Simulation summary

Formula & Space group & Functional & Result \\
\hline
hexagonal Mg-Cu-Al compound Mg14CuAl & P-6m2 & r²SCAN & worst-axis ρ0λ 15.5 ×10⁻¹⁶ Ω m² \\
Ba2Np2O7 & Imma & r²SCAN & hole effective mass along a 2.1 m_0; hole eff. mass (b direction) 4.8 m_0; effective hole mass along the crystallographic c axis 9.5 m_0 \\